amorphous InGaZnO4 (cooled at 270 K/ps), O atom (bonded to 3 In and 1 Ga; 3.34 Å from the defect) at interstitial H (charge +1; as a hydroxyl; nearest metals Ga at 2.5 Å, Ga at 2.6 Å, Ga at 2.7 Å, In at 2.8 Å and Zn at 2.8 Å) / LAK on r2SCAN geometries (remark: such values missed their lab check; a learned potential made the glass) / electric quadrupole coupling constant C_Q of the O-17 nucleus 1.61 MHz
4H-SiC, complex of an interstitial fluorine atom and the carbon self-interstitial (Fᵢ–Cᵢ), 4H structure, spin-1/2 center with net charge -2 and roughly Cs symmetry / DD-PBE0 on HSE06 geometries / summed spin population Σρ(C) 0.77 electrons / summed spin population Σρ(F) 0.00 electrons / summed spin population Σρ(Si) 0.23 electrons
gas-phase reaction Rh(iPr-amd)(chd) + NH3 → Rh(NH2)(chd) + HiPr-amd, chd: 1,3-cyclohexadiene, iPr-amd: N,N'-diisopropylacetamidinato / ωB97M-V//PBE0-D3(BJ) (remark: not checked against measurements) / ΔrH(298 K) 115.7 kJ mol⁻¹ / ΔrG (298 K, 1 bar) 101 kJ mol⁻¹ / ΔrG (500 K, 1 bar) 89 kJ mol⁻¹ / ΔrG (700 K, 1 bar) 77 kJ mol⁻¹
anatase TiO₂ with 5 Ti replaced by Sn in a supercell of 8 formula units, one SQS supercell relaxed to zero stress, P2 symmetry, parent anatase axes, a ≤ b / DFT (PBEsol) (remark: not checked against measurements) / lattice parameter a 3.900 Å / b-axis lattice constant 3.900 Å / c-axis lattice constant 10.181 Å / formula-unit volume 38.70 Å³ / largest cell-angle deviation Δθ_max from 90° 0.1 deg
β-Ga₂O₃ (space group No. 12), lithium at the gallium position (LiGa), at the Ga site with 6 O neighbors (average distance 2.00 Å), spin moment 1 μB in the -1 charge state and 0 μB in the -2 charge state, with the -1 charge state in a metastable structure / DD-r2SCAN (remark: such values missed their lab check) / vertical emission energy for radiative electron capture at charge state -1 2.05 eV / vertical optical transition energy for electron ionization at q = -2 4.54 eV
bare (100) face of TiN, reaction [C4H9S]* + Zr(NMe2)4 → NMe2* + [C4H9S]Zr(NMe2)3 (Zr(NMe2)4 = tetrakis(dimethylamido)zirconium) at a full inhibitor layer of butanethiol (bound by BuSH → C4H9S* + ½ H2; 5.6 per nm²), A = 1.78 nm², P = 10 Pa / transition-state theory on optB88-vdW//r2SCAN+rVV10 (remark: not checked against measurements; from a constrained structure, not a true saddle; the reference layer relaxed to a lower form; with estimated vibrations) / log10[k(250 °C)/s⁻¹] for the adsorbed precursor state reacting -54.8
anatase TiO2 with 1 Sc for Ti and 1 interstitial H in 16 formula units, lowest arrangement found, stress-free / DFT-LDA (remark: the same calculation in r2SCAN+rVV10 missed its lab check; the rutile cell can't hold a distortion that may lower it; these methods wrongly put other TiO2 phases below rutile) / total energy with respect to the rutile phase -23.7 meV per formula unit
gaseous Si(NMe2)3, name: tris(dimethylamido)silicon / ωB97M-V//ωB97X-D3(BJ) / RMS radius of the vertically ionized orbital 1.9 Å
gas-phase dissociative ionization e⁻ + PCl2(OiPr) → PCl(OiPr)⁺ + Cl + 2 e⁻ / CCSD(T)//ωB97X-D3(BJ) (remark: not checked against measurements) / 0 K thermochemical threshold energy 10.75 eV
the reaction IrCl(CO)3* + AlCl2* → Ir(CO)3* + AlCl3* on Al/Ir-terminated IrAl(110) / rev-vdW-DF2 (remark: this method puts whole depositions too far uphill) / reaction energy with each species adsorbed separately -0.57 eV
Al₂O₃, recoiling Al atom, corundum phase, 190 atoms, 0 K, one run, recoil atom 6-fold coordinated by O, initial kinetic energy 42.8 eV, directed at ≈3° to [112̄0] and 29° to the vector toward a coordinating atom, along a line passing 0.2 Å from the Al atom 4.8 Å in front / RPBE on r2SCAN geometries (remark: not checked against measurements) / excess energy of the relaxed damaged cell over the undamaged cell 6.06 eV
O_i in a-In-Ga-O (In:Ga = 3:1), peroxo site (q = 0 geometry), O(1)–In 2.20/2.24 Å, O(2)–Ga 1.89 Å, O(2)–In 2.14 Å, EF = E_CBM, vs. ½O₂ / r2SCAN meta-GGA (remark: a learned potential made the glass; not checked against measurements, and a related check on crystals missed; a single hole may be bound too weakly; one site in one model) / E_f (q = -1) 0.24 eV